First-principles data

Crystal  Space group  Case  Method  Result
Ba2Sn  Pnma  (010) surface, 8.5 Å film  PET-OMAD-S+D3(BJ) (machine-learned potential)  surface energy σ 0.69 J m-2
α-Sn  -  (311) face, H-passivated thin film, t = 12.0 Å  PBE+D3  electron affinity 4.47 eV